First-principles data

[r2SCAN with HSE06's shift] amorphous ZnAlSnGaOx (Zn:Al:Sn:Ga = 50:28:15:7) (remark: a learned potential made the glass): index of refraction (n) for 633 nm light = 1.898
[r2SCAN+rVV10] amorphous BSiCaOx (B:Si:Ca = 56:23:21) (remark: a learned potential made the glass): density = 2.369 g/cm^3, tensile modulus = 54.5 GPa, average cation coordination number = 4.05, average nearest-neighbor bond length = 1.784 Å, formation energy E_f = -2.82 eV/atom
[r2SCAN with HSE06's shift] amorphous B-Al-O-N (cation ratio B:Al = 56:44, N/(N+O) = 0.19) (remark: a learned potential made the glass): calculated Tauc gap = 5.61 eV, index of refraction (n) for 633 nm light = 1.664
[r2SCAN with HSE06's shift] amorphous Sn47In40Ga13 oxide (remark: a learned potential made the glass): index of refraction (n) for 633 nm light = 2.081
[DFT (r2SCAN)] amorphous InZnGeOx (In:Zn:Ge = 69:23:8) (remark: a learned potential made the glass): static dielectric constant = 15.0
[r2SCAN with HSE06's shift] amorphous SiBiPbOx (Si:Bi:Pb = 39:33:28) (remark: a learned potential made the glass): calculated Tauc gap = 3.83 eV, index of refraction (n) for 633 nm light = 2.031
[r2SCAN with HSE06's shift] amorphous silicon germanium zinc oxide (Ge/(Si+Ge+Zn) = 0.17, Zn/(Si+Ge+Zn) = 0.07) (remark: a learned potential made the glass): calculated Tauc gap = 6.01 eV, index of refraction (n) for 633 nm light = 1.523
[DFT (r2SCAN)] amorphous Fe–Co–Sc–B (60 at.% Fe, 14 at.% Co, 14 at.% Sc and 12 at.% B) (remark: a learned potential made the glass): density = 6.619 g/cm^3, average coordination number Z = 12.2, average nearest-neighbor bond length = 2.601 Å, formation energy E_f = -0.0115 eV/atom
[DFT (r2SCAN)] amorphous aluminum silicon oxide (Si/(Al+Si) = 0.22) (remark: a learned potential made the glass): static dielectric constant = 7.73
[DFT (r2SCAN)] amorphous Ni–Ta–P (61 at.% Ni, 21 at.% Ta and 18 at.% P) (remark: a learned potential made the glass): density = 10.78 g/cm^3, average coordination number Z = 11.8, average nearest-neighbor bond length = 2.563 Å, formation energy E_f = -0.362 eV/atom
[r2SCAN+rVV10] amorphous Ge–Sb–Te (34 at.% Ge, 15 at.% Sb and 51 at.% Te) (remark: a learned potential made the glass): density = 5.653 g/cm^3, tensile modulus = 26.8 GPa, average coordination number Z = 2.92, average nearest-neighbor bond length = 2.763 Å, formation energy E_f = 0.0478 eV/atom
[DFT (r2SCAN)] amorphous Si44Ca40Al16 oxide (remark: a learned potential made the glass): static dielectric constant = 8.53